First-principles data

[r2SCAN molecular dynamics] surface obtained by adding 5.6 S atoms per nm² to bare Cu(110), recoil ejection of S from the surface, single trajectory, topmost S bonded to 5 Cu atoms of the slab and given 5.351 eV of kinetic energy along the outward normal, 0.72 nm² supercell, T = 0 K: local magnetic moment in the atomic spheres of the S at 9.41 fs = 0.00 μB, local magnetic moment in the atomic spheres of the S at 20.47 fs = 0.00 μB, local magnetic moment in the atomic spheres of the S at 34.8 fs = 0.58 μB, local magnetic moment in the atomic spheres of the S at 50.97 fs = 0.81 μB, local magnetic moment in the atomic spheres of the S at 75.64 fs = 0.95 μB, local magnetic moment in the atomic spheres of the S at 109.61 fs = 1.02 μB